| Compound | Case | Functional | Remark | Surface stress σ_s parallel to the 5.09 Å side of the cell (+ tensile, − compressive) [N/m] | in-plane surface stress normal to the 5.09 Å lattice vector (positive = tensile) [N/m] | Magnitude of the surface shear stress along the 5.09 Å cell edge [N/m] |
|---|---|---|---|---|---|---|
| a free-standing (010) film of 2 cation layers cut from monoclinic (P21/c) HfO2 | bare | r2SCAN+rVV10 | not checked against measurements; it may have no barrier to the lower form; only metastable | -5.06 | -0.05 | 1.02 |